## Cu₂YLaO₂Te₂ [P4mm]
r2SCAN results
hole effective mass m_h* in the (001) plane: 0.41 mₑ
hole effective mass along c: 2.2 mₑ

## FeSr₂TlO₅ [Cmc2₁]
r2SCAN+U results
hull distance: 30 meV per atom
volumetric mass density: 6.69 g/cm3
ΔE_f with SOC: -2.129 eV per atom

## AuNiFe [Imm2]
r2SCAN results
Im ε_inter at ħω = 3 eV: 12
Im ε_inter at ħω = 5 eV: 6.9

## Pt₄Rh₄Ti [Cm]
r2SCAN results
small-sphere absorption in water over the 400–700 nm range: 8.4 μm²/μm³
small-sphere absorption in water over the 700–1350 nm range: 2.3 μm²/μm³

## CuHo₂Ge₆ [Amm2]
r2SCAN results
small-sphere absorption in water over the 400–700 nm range: 12 μm²/μm³
small-sphere absorption in water over the 700–1350 nm range: 3.4 μm²/μm³

## Co₂Fe₆N [I4/mmm]
r2SCAN results
site-projected magnetic moment of Co: 2.06 μB

## ZnY₄Si₃ [Pmm2]
r2SCAN results
Y 4d orbital occupancy per atom: 2.2
occupied Y 4d band center relative to the Fermi level: -1.92 eV
Zn 3d orbital occupancy per atom: 9.9
occupied Zn 3d band center relative to the Fermi level: -7.25 eV
Si 3p orbital occupancy per atom: 3.1
occupied Si 3p band center relative to the Fermi level: -2.75 eV

## Al₂CuIr₂VTi₂ [P4̄m2]
r2SCAN results
resistivity–mean free path product along the worst axis: 36.4 ×10⁻¹⁶ Ω m²
degree of spin polarization of the current: 83 %

## NaScB₄H₁₆ [Cmcm]
r2SCAN results
volumetric mass density: 0.99 g/cm3

## RuTiAs [P6̄2m], 99Ru Mössbauer effect
r2SCAN results
chemical isomer shift of Ru relative to ruthenium metal: -0.44 mm/s
quadrupolar coupling constant at the Ru nucleus: -0.24 mm/s
EFG V_zz (Ru): -3.06 ×10²¹ V/m²
EFG asymmetry (Ru): 0.76

## Cu2In2SiS6 [Cc]
HSE06 results
computed VBM–CBM gap: 1.69 eV

## AgAu2F8 [C2]
r2SCAN results
Ag-site μ_spin magnitude (incl. SOC): 0.47 μB
spin contribution to the total magnetic moment with SOC: 0.93 μB per formula unit